Simulation summary

At the SevenNet-l3i5 (machine-learned potential) level, tetragonal Fe2PtNi5 (space group P4/mmm, No. 123) shows an elastic stiffness constant C44 of 91.06 GPa, a polycrystalline Poisson's ratio ν (Hill average) of 0.330, a longitudinal wave speed c_L in a polycrystal of 5.066 km s⁻¹, an aggregate shear-wave velocity V_S of 2.550 km s⁻¹ and a Debye temperature (elastic) of 374.4 K.

In experiments on Si (Fd-3m), the microindentation hardness is 1150 kgf/mm², the longitudinal speed of sound is 8.43 km/s (approximate, anisotropic), the transverse speed of sound is 5.32 km/s (298 K, quasi-isotropic) and the Debye temperature is 625 K (approximate value). In experiments on Si (diamond cubic, Fd-3m), the Poisson's ratio is 0.28 (300 K, (100) orientation). At the PBEsol level, R8 Si (space group R-3) shows an elastic stiffness constant C44 of 61.77 GPa, a polycrystalline Poisson's ratio ν (Hill average) of 0.214, an empirical Vickers hardness estimate of 9.149 GPa, a longitudinal wave speed c_L in a polycrystal of 7.954 km s⁻¹, an aggregate shear-wave velocity V_S of 4.800 km s⁻¹ and a Debye temperature (elastic) of 605.9 K.